[PBEsol+D3(BJ)] Bi2Sb4Se6Te3 in #12, 2D form, 1L nanosheet: ionization energy = 5.4 eV
[HSE06@PBE] SrCl2 in #58, (010) slab, 16.6 Å thin film: ionization energy = 8.6 eV